* Be5Au [No. 216], relaxed using the r2SCAN functional: PBEsol areal ballistic conductance for transport normal to the (001) plane 0.572 ×10¹⁵ S/m², areal ballistic conductance for transport normal to the (110) plane 0.559 ×10¹⁵ S/m², areal ballistic conductance for transport normal to the (111) plane 0.556 ×10¹⁵ S/m²
* L21 GaHfNi2, relaxed using the r2SCAN functional: PBEsol areal ballistic conductance for transport normal to the (001) plane 0.682 ×10¹⁵ S/m², areal ballistic conductance for transport normal to the (110) plane 0.747 ×10¹⁵ S/m², areal ballistic conductance for transport normal to the (111) plane 0.799 ×10¹⁵ S/m²